CdHgMg [I4mm, tetragonal]; DFT-r2SCAN; α_sol (flat surface): 19 %; LSPR quality factor −ε′/ε″ (λ = 300 nm): 3.61; reflectance at 300 nm: 84 %; light transmittance τ_v of a layer of thickness 10 nm under daylight illumination: 13 %; polarised reflectance contrast ΔR at 300 nm: 1 points; ratio of the second-largest to the largest principal plasma energy: 1
TlTi2O4 [Immm]; r²SCAN+rVV10; density: 6.04 g/cm3; cohesive energy: 6.14 eV atom⁻¹; density of states at the Fermi energy: 0.369 per eV per atom
SnZn2Au2 [I4/mmm, tetragonal]; DFT-PBEsol; density: 11.72 g/cm3; density of states at the Fermi energy: 0.28 per eV per atom
PbSr3Se4 [Pm-3m, cubic]; r²SCAN+rVV10, averaged at 300 K; average effective mass of holes: 0.20 m₀
RaPdHg [P63/mmc]; anisotropic Eliashberg theory in PBEsol; anisotropic Eliashberg T_c: 0.0 K
Zr3CuTe6 [C2/m, monoclinic]; DFT-PBEsol; density: 6.62 g/cm3; density of states at the Fermi energy: 0.44 per eV per atom
Co3CrO8H4 [R3m, rhombohedral]; r²SCAN+rVV10; density: 4.78 g/cm3; cohesive energy: 4.63 eV atom⁻¹
LiSbS2 [Pmn2_1, orthorhombic]; DFT-HSE06; heat of formation: -0.69 eV atom⁻¹
Bi2OTe2 [R-3m, rhombohedral]; DFT-HSE06; calculated E_g^dir: 1.05 eV
GaAcBaSi3 [P3m1, trigonal]; DFT-r2SCAN; V/N: 25.0 Å³ per atom
SnBi2Se4 [C2/m, monoclinic]; r²SCAN+rVV10; net magnetization: 0.00 μB/atom
Ni2CsTe2 [I4/mmm, tetragonal]; r²SCAN+rVV10 (remark: the magnetic order is undecided); net magnetization: 0.31 μB/atom